| compound | system | functional | remark | isotropic component of the ¹⁷⁷Hf hyperfine tensor [MHz] | axial hyperfine constant b of hafnium-177 with A∥ = a + 2b [MHz] |
|---|---|---|---|---|---|
| monoclinic HfO₂ | Cr(Hf) defect, charge -1, spin 3/2, about C1 symmetry, nucleus: Hf with 7 O at 2.04 to 2.27 Å, 3.29 Å from the atom with the most spin | PBEsol on HSE06 geometries | hardly checked against measurements for such a metal; the isotropic part lacks core polarization | 4.88 | 0.25 |